We ran r²SCAN on NiS5Y6 (C2/m, #12) and found that its modulus of rigidity is 53.5 GPa, its modulus of elasticity in tension is 132 GPa, its transverse contraction ratio is 0.23, its ρ is 4.85 g/cc, its incompressibility K is 82.6 GPa and its universal anisotropy index A^U is 0.43.